Computed values

crystal & system & theory & calculated widest gap near the Fermi level [eV] & calculated gap between filled and empty levels [eV] \\
\hline
Bi2Se2Te & sheet & revPBE+D3(BJ) & 1.134 & 1.134 \\